Computed values

DFT-r2SCAN gives TiCu₂ in Cmcm a Bader partial charge averaged over Ti sites of 1.27 e and a Bader partial charge averaged over Cu sites of -0.63 e.
r²SCAN+rVV10 gives Tl2CuAuSe4 in I-4 an occupation n_6s per Tl atom of 1.3, a normalized first moment of the occupied Tl 6s projected density of states about EF of -6.75 eV, an occupation n_6p per Tl atom of 1.4, an occupation n_3d per Cu atom of 9.7, a normalized first moment of the occupied Cu 3d projected density of states about EF of -2.36 eV and an occupation n_5d per Au atom of 9.7.
DFT-r2SCAN predicts that Ca₃PtGa₃Si₂ in P-62m has an ε2 at 0.5 eV excluding the intraband (Drude) term of 9.9, an ε2 at 0.75 eV excluding the intraband (Drude) term of 7.1, an ε2 at 1 eV excluding the intraband (Drude) term of 16, an ε2 at 1.25 eV excluding the intraband (Drude) term of 23, an ε2 at 1.5 eV excluding the intraband (Drude) term of 30 and an ε2 at 2 eV excluding the intraband (Drude) term of 23.
DFT-r2SCAN gives Mn₂FeNiN in P4/mmm a shortest Fe–N distance of 1.90 angstrom, a shortest Mn–N distance of 1.95 angstrom and a shortest Mn–Ni distance of 2.72 angstrom.
r²SCAN shifted to the HSE06 gap gives SrCuCrSe₃ in P2₁/m a n∞ of 2.91, a high-frequency dielectric constant of 8.45, a n at 589 nm of 3.46, an optical anisotropy Δn in the long-wavelength limit of 0.266, a birefringence at 589 nm of 0.412 and a direct absorption onset at α = 1 μm⁻¹ of 1.17 eV.
DFT-r2SCAN predicts that Ti2Co4Al3 in P-3m1 has a ΔEf of -0.50 eV per atom.
r²SCAN+rVV10 predicts that Ca₃La₅Se₈ in R-3m has a Ca-3d N(EF) per eV per Ca atom of 0.19, a La-5d N(EF) per eV per La atom of 0.82, a La-4f N(EF) per eV per La atom of 0.15 and a Se-4p N(EF) per eV per Se atom of 0.056.
r²SCAN+rVV10 gives K₂Y₂PaSe₆ in C2/m a net spin moment of 0.09 μB per atom.
r²SCAN+rVV10 shifted to the HSE06 gap gives Rb₂LiYbCl₆ in Fm-3m a n∞ of 1.64, a high-frequency dielectric constant of 2.71, a n at 589 nm of 1.67, an Abbe's number of 33, a direct absorption onset at α = 1 μm⁻¹ of 3.57 eV and a calculated offset of the absorption onset above the band gap of 0.03 eV.
r²SCAN with spin–orbit coupling predicts that CsKNa₂Te₂ in P4mm has a valence-band spin-splitting energy of 0.00 meV and a magnitude of the conduction-band spin splitting of 0.00 meV.
DFT-r2SCAN gives Ag₂(NO₃)Br in Pnma an electron effective mass along b of 0.57 mₑ, an effective electron mass in the a direction of 2.5 mₑ and a me*[001] of 6.4 mₑ.
DFT-r2SCAN predicts that Sc₃Co₈Sn in P3m1 has a ΔEf of -0.23 eV per atom.